## ordered Ta$_{0.5}$Nb$_{0.5}$N [Amm2], -0.5% axial strain in the [100] direction
DFT-PBE results
V/N: 11 A^3/atom

## Ta3Nb3Zn4 [Amm2]
DFT-PBE results
V/N: 17 A^3/atom

## TaV3O8 [Amm2], +1% uniaxial strain along [010]
MACE-MPA-0 (machine-learned potential) results
V/N: 13 A^3/atom

## Pd$_4$Se [P-42$_1$c], (001) biaxial strain, ε = -1%
PET-OMAD-S (machine-learned potential) results
V/N: 15 A^3/atom